compound; symmetry; method; bulk modulus K [GPa]; expt.
NiPt3Si4; P21/m, monoclinic; LDA; 203; -
Zr3Bi2Te; Cmcm, orthorhombic; r2SCAN+rVV10; 96; -
Ag16CuBe7Ge8S32; I-4, tetragonal; r2SCAN; 70; -
LaIr3Ge2; P6/mmm, hexagonal; r2SCAN; 194; -
Zn4SeS3; I-42m, tetragonal; r2SCAN+rVV10; 78; -
Bi2(SeO3)3; P21/c, monoclinic; r2SCAN; 29; -
NiCu3Al6; P3m1; r2SCAN; 125; -
CNS2F5; P-1, triclinic; r2SCAN+rVV10; 11; -
TaSe4; P4/mcc, tetragonal; r2SCAN+rVV10; 60; -
Ti3GeC2; P63/mmc; PBEsol; 190; bulk modulus = 179 GPa (anvil cell compression)
TaVC2; R-3m, rhombohedral; r2SCAN; 289; -
TaCo2B2; I4/mmm, tetragonal; r2SCAN; 316; -